Computed values

r2SCAN predicts that ordered Ge<sub>0.75</sub>Si<sub>0.25</sub>O<sub>2</sub> in Cmmm (+1.5% (100) biaxial strain, out-of-plane dimension fixed) has a hole conductivity effective mass (directional harmonic mean) of 1.316 mₑ, an energy relative to the unstrained structure of 8.427 meV/atom and a ⟨σ<sub>∥</sub>⟩ (tension positive) of 10.41 GPa.

rSCAN predicts that B<sub>2</sub>NAs in P-4m2 (biaxially strained by -0.5% in the (110) plane) has a V/N of 9.5 A^3/atom.

PBEsol gives an isolated sheet of ordered W<sub>0.75</sub>Mo<sub>0.25</sub>S<sub>2</sub> (ΔL/L<sub>0</sub> = +2% along the in-plane direction orthogonal to a shortest lattice vector, other dimensions clamped) a ⟨d<sub>NN</sub>⟩ of 2.399 Å, a vertical distance between the top and bottom atoms of 3.109 Å, a shortest Mo–X distance (X in the first shell) of 2.400 Å and a longest Mo bond length in the first coordination shell of 2.414 Å.

LDA gives HfZrMoN<sub>3</sub> in P3m1 an enthalpy of formation of -1.57 eV/atom.